At the r2SCAN level, Cu_Ga at the Ga core of the Lomer edge dislocation in gallium arsenide (GaAs) in F-43m, cubic (Burgers vector 1/2⟨110⟩, line along ⟨110⟩, glide plane (001), core structure: 5/7 ring, one defect per 16.0 Å of line) (remark: the crystal between the cell's cores is strongly sheared) shows a nearest-neighbour distance of Cu in the bulk, charge state -2 of 2.35 angstrom and a Löwdin charge of Cu in the bulk, charge state -2 of 0.74 e. At the r2SCAN level, interstitial Cu at the Te core of the 30° Shockley partial in CdTe in F-43m (Burgers vector 1/6⟨112⟩, line along ⟨110⟩, glide plane (111), lowest core structure found, one defect per 18.5 Å of line) shows a shortest interatomic distance to Cu at the core in charge state +1 of 2.44 angstrom, a Löwdin atomic charge of Cu at the dislocation core (defect charge state +1) of 0.40 e, a distance from the dislocation core center to the most stable site, q = +1 of 1.7 angstrom and a ΔV/V (Voronoi) of its most favorable site in the clean core (q = +1) of -0.2 %.